Simulation summary

When ThGeTe₄ (Cmc2₁) is calculated with rev-vdW-DF2, the volumetric mass density is 6.80 g/cm3 and the ΔE vs. competing phases is 35 meV/atom.
We ran r2SCAN+rVV10 on KNa₂VO₄ (I-42m) (spin-restricted) and found that its volumetric mass density is 2.84 g/cm3 and its cohesive energy of the solid is 4.83 eV/atom.
When Bi₂Ge₃O₉ (P6₃/m) is calculated with DFT-r2SCAN, the volumetric mass density is 6.16 g/cm3, the ΔE vs. competing phases is 21 meV/atom and the cohesive energy of the solid is 4.63 eV/atom.
We ran r2SCAN+rVV10 on CsBiTi₂O₆ (P4/mmm) and found that its volumetric mass density is 5.63 g/cm3, its ΔE vs. competing phases is 58 meV/atom and its cohesive energy of the solid is 5.68 eV/atom.
We ran DFT-r2SCAN on MgCu2-type CaAl₂ and found that its volumetric mass density is 2.46 g/cm3 and its DOS at EF is 0.42 per eV per atom. Measurements on it find a density of 2.405 g/cm³ (X-ray density).
We ran r2SCAN+rVV10 on CsTlCl₂ (Fm-3m) and found that its volumetric mass density is 5.52 g/cm3, its ΔE vs. competing phases is 27 meV/atom and its cohesive energy of the solid is 3.19 eV/atom.
When diaspore (aluminium oxyhydroxide) is calculated with DFT-r2SCAN, the volumetric mass density is 3.40 g/cm3, the ΔE vs. competing phases is -22 meV/atom and the cohesive energy of the solid is 5.39 eV/atom. Measurements on AlO(OH) (Pnma) find a density of 3.38 g/cm³ (diaspore, 298 K).
When CAs₂O₅ (P2₁2₁2₁) is calculated with r2SCAN+rVV10, the volumetric mass density is 3.15 g/cm3 and the cohesive energy of the solid is 4.80 eV/atom.
We ran r2SCAN+U on B1 zinc oxide and found that its volumetric mass density is 6.96 g/cm3. As measured, ZnO (Fm-3m) has a density of 6.91 g/cm³ (rock salt).
We ran r2SCAN+D4 on Bi₃CdO₅I (P2₁) and found that its volumetric mass density is 7.93 g/cm3.
We ran r2SCAN+rVV10 on Lu₃In₃SnTe₇ (R3) and found that its volumetric mass density is 6.99 g/cm3, its ΔE vs. competing phases is 86 meV/atom and its cohesive energy of the solid is 3.95 eV/atom.
We ran DFT-r2SCAN on Sc₂Nb₆C₇ (P4₃32) (spin-restricted) and found that its volumetric mass density is 6.57 g/cm3, its cohesive energy of the solid is 7.43 eV/atom and its DOS at EF is 0.268 per eV per atom.
We ran DFT-r2SCAN on Y₂BeB₃ (Pmm2) and found that its volumetric mass density is 4.60 g/cm3, its cohesive energy of the solid is 5.53 eV/atom and its DOS at EF is 0.374 per eV per atom.
When Cs₂Ti₃O₇ (P-42₁m) is calculated with DFT-r2SCAN, the volumetric mass density is 3.66 g/cm3, the ΔE vs. competing phases is 44 meV/atom and the cohesive energy of the solid is 5.92 eV/atom.
We ran DFT-r2SCAN on Ti₂In₅ (P4/mbm) and found that its volumetric mass density is 7.35 g/cm3, its ΔE vs. competing phases is -102 meV/atom, its cohesive energy of the solid is 3.30 eV/atom and its DOS at EF is 0.36 per eV per atom.
When KVW₃O₁₂ (P1) (spin-restricted) is calculated with DFT-r2SCAN, the volumetric mass density is 5.21 g/cm3 and the cohesive energy of the solid is 6.10 eV/atom.
We ran DFT-r2SCAN on BaNbO₂N (Pmc2₁) and found that its volumetric mass density is 6.35 g/cm3, its ΔE vs. competing phases is -49 meV/atom and its cohesive energy of the solid is 6.33 eV/atom.
We ran DFT-r2SCAN on Pb₂TeO₅ (C2/c) and found that its volumetric mass density is 8.70 g/cm3, its ΔE vs. competing phases is -29 meV/atom and its cohesive energy of the solid is 4.02 eV/atom. In the lab, it shows a density of 8.806 g/cm³ (ottoite, calculated from X-ray cell).
We ran r2SCAN+rVV10 on CaMgC₃P (R-3m) and found that its volumetric mass density is 2.45 g/cm3, its ΔE vs. competing phases is 9 meV/atom, its cohesive energy of the solid is 5.66 eV/atom and its DOS at EF is 0.13 per eV per atom.
When PdTl₂ (I4/mcm) is calculated with r2SCAN+rVV10, the volumetric mass density is 12.98 g/cm3, the ΔE vs. competing phases is -5 meV/atom, the cohesive energy of the solid is 3.23 eV/atom and the DOS at EF is 0.40 per eV per atom.
We ran DFT-r2SCAN on LuFeB4 (Cmmm) and found that its volumetric mass density is 8.30 g/cm3, its ΔE vs. competing phases is -46 meV/atom, its cohesive energy of the solid is 6.24 eV/atom and its DOS at EF is 0.20 per eV per atom.
When Pd₂SnPo (P-6m2) is calculated with DFT-r2SCAN, the volumetric mass density is 10.22 g/cm3, the ΔE vs. competing phases is 45 meV/atom, the cohesive energy of the solid is 3.78 eV/atom and the DOS at EF is 0.36 per eV per atom.
We ran DFT-r2SCAN on LiTbW₂O₈ (C2) and found that its volumetric mass density is 7.44 g/cm3 and its ΔE vs. competing phases is 16 meV/atom.
We ran r2SCAN+rVV10 on ordered Ta₀.₅Nb₀.₅S₂ (P-6m2) and found that its volumetric mass density is 5.70 g/cm3 and its DOS at EF is 0.50 per eV per atom.